DFT results

Crystal  Space group  Functional  Theoretical band gap Eg [eV]
C15H18INO  P-1  hybrid DFT (HSE06)  4.0
VNi2P3  Pmc21  hybrid DFT (HSE06)  0.0
AgNi(O2)2  P-1  hybrid DFT (HSE06)  0.0
Tl3MnSc3S8 (thallium manganese scandium sulfide)  R-3m  DFT (r2SCAN)  0.0
Rb2Pt(IO3)6  R-3  hybrid DFT (HSE06)  4.1
Li4Mo5O17  P-1  hybrid DFT (HSE06)  4.5
KSrBiCl6 (potassium strontium bismuth chloride)  P-31c  r2SCAN+rVV10  4.7
Bi3(Se2O5)(SeO3)3F  P2_1  hybrid DFT (HSE06)  4.9
RbPdRu2O8  C2/m  hybrid DFT (HSE06)  1.1
Rb6RuF12 (rubidium ruthenium fluoride)  R-3  hybrid DFT (HSE06)  0.1
NaIBr3  P-1  hybrid DFT (HSE06)  2.6
Mn-Co-Ga compound MnCo5Ga2  I4/mmm  DFT (r2SCAN)  0.0